a (1 1 0)-oriented V₂MoSi surface in Ama2 (5.8 Å thick film) was studied in r2SCAN meta-GGA, where its density of states within about 0.2 eV of the Fermi level equals 1.077 states/eV per atom.
a (0 0 1)-oriented B1 AmP surface (8.4 Å thick film) was studied in r2SCAN meta-GGA, where its density of states within about 0.2 eV of the Fermi level equals 1.365 states/eV per atom, its spin polarisation near the Fermi level equals 99.54 % and its largest spin moment on one atom equals 6.274 μB.
Within DFT (PBEsol), a (11-20)-oriented Cr₂GaC surface in R3m (7.1 Å thick film) is found to have a density of states within about 0.2 eV of the Fermi level of 0.790 states/eV per atom and a spin polarisation near the Fermi level of 21.98 %.
a (0 1 0)-oriented Sr₂CaGa₂Ge₂ surface in Immm (4.6 Å thick film) was studied in HSE06 hybrid DFT, where its density of states within about 0.2 eV of the Fermi level equals 0.682 states/eV per atom.
Within HSE03, a (110) film of Y₃Pt₂Ni (~12 Å thick ({110} of the parent cubic lattice)) is found to have a density of states within about 0.2 eV of the Fermi level of 0.526 states/eV per atom.
Within DFT-LDA, a (1 1 0)-oriented Y₅Te surface in P4/mmm (8.0 Å thick film) is found to have a density of states within about 0.2 eV of the Fermi level of 1.521 states/eV per atom.
NbRh in P4/mmm was studied in r2SCAN+D3(BJ), where its density of states within about 0.2 eV of the Fermi level equals 0.770 states/eV per atom and its mean Fermi velocity equals 6.472 10⁵ m/s.
Within r2SCAN+rVV10, a (1 0 1)-oriented Ti₃Rh₂Pd surface in P4/mmm (11.2 Å thick film) is found to have a density of states within about 0.2 eV of the Fermi level of 0.884 states/eV per atom.
Fe₃Al₂ in Fdd2 was studied in DFT-LDA, where its density of states within about 0.2 eV of the Fermi level equals 0.756 states/eV per atom, its spin polarisation near the Fermi level equals -41.09 % and its largest spin moment on one atom equals 2.210 μB.
Within vdW-DF-cx, Y₂Rh₂Zn in Immm is found to have a density of states within about 0.2 eV of the Fermi level of 0.526 states/eV per atom.
a (11-20)-oriented ZrAgAl surface in P-6m2 (11.2 Å thick film) was studied in DFT-LDA, where its density of states within about 0.2 eV of the Fermi level equals 0.925 states/eV per atom.
Sr₂PdZn in R3m was studied in r2SCAN+SOC, where its density of states within about 0.2 eV of the Fermi level equals 0.585 states/eV per atom.
A sheet of Hf₂ZrNbS₈ in Pm (2-layer slab) was studied in vdW-DF3-opt2, where its density of states within about 0.2 eV of the Fermi level equals 0.351 states/eV per atom.
a (1 1 0)-oriented Nb₃CN₂ surface in P2₁ (8.8 Å thick film) was studied in r2SCAN+D3(BJ), where its density of states within about 0.2 eV of the Fermi level equals 0.465 states/eV per atom.
a (0 0 1)-oriented Mg₅MnPt₆ surface in Immm (12.4 Å thick film) was studied in DFT (PBEsol) (remark: doubtful), where its density of states within about 0.2 eV of the Fermi level equals 0.386 states/eV per atom and its spin polarisation near the Fermi level equals -10.24 %.
A (11-20) film of YIr2O6 (about 10 Å thick (on the ordered crystal's own axes), with C for the outermost O) was studied in HSE06 hybrid DFT, where its density of states within about 0.2 eV of the Fermi level equals 0.273 states/eV per atom.
Within r2SCAN meta-GGA, a (0 0 1)-oriented CrCo₄ surface in I4/m (3.4 Å thick film) (remark: doubtful: the cells may be in different spin or electronic states, so their differences needn't come from the stated change) is found to have a density of states within about 0.2 eV of the Fermi level of 0.769 states/eV per atom, a spin polarisation near the Fermi level of -35.54 % and a largest spin moment on one atom of 3.744 μB.
Within r2SCAN+SOC, the (101) surface of Zr4RuRh in P4/mmm (9.4 Å film) is found to have a density of states within about 0.2 eV of the Fermi level of 0.799 states/eV per atom.
Within DFT (PBEsol), a (0 0 1)-oriented Pt₃AgCu₈ surface in C2/m (19.2 Å thick film) is found to have a density of states within about 0.2 eV of the Fermi level of 0.375 states/eV per atom.
Sc5NiAg4 in P4/mmm was studied in r2SCAN meta-GGA, where its density of states within about 0.2 eV of the Fermi level equals 0.747 states/eV per atom.
Within HSE06 hybrid DFT, the (110) surface of Ag4Al3 in C2/m (8.3 Å film) (remark: doubtful) is found to have a density of states within about 0.2 eV of the Fermi level of 0.221 states/eV per atom.
Within HISS, CuClI in P-1 is found to have a density of states within about 0.2 eV of the Fermi level of 0.377 states/eV per atom.
Within DFT (PBEsol), CrRu₂Zn in P4/mmm is found to have a density of states within about 0.2 eV of the Fermi level of 0.894 states/eV per atom and a mean Fermi velocity of 3.140 10⁵ m/s.
Within HSE06 hybrid DFT, a (0 0 1)-oriented Ca₄IrZn surface in C2/c (11.0 Å thick film) is found to have a density of states within about 0.2 eV of the Fermi level of 0.514 states/eV per atom.